[r2SCAN+rVV10] monolayer MgCl2 on monolayer GaS in antiparallel AbbA AcB stacking, sites lettered from the bottom, anions in capitals, strained to a common lattice (remark: not checked against measurements): sliding energy relative to the AbbA BaC registry = 51.64 meV per unit cell, vdW gap d_vdW (atomic plane to atomic plane) = 3.757 Å, electrostatic potential difference (vacuum above minus vacuum below) = 32.1 mV
[r2SCAN+rVV10] bilayer of PtSSe (S-Pt-Se from the bottom) on GaS with its upper layer shifted 5/6 of the cell's long diagonal from AbbA AcB stacking, sites lettered from the bottom, anions in capitals, strained to a common lattice, AbbA BaC is at 1/3 (remark: not checked against measurements): sliding energy relative to the AbbA BaC registry = 48.23 meV per unit cell, vdW gap d_vdW (atomic plane to atomic plane) = 3.464 Å, electrostatic potential difference (vacuum above minus vacuum below) = 624.8 mV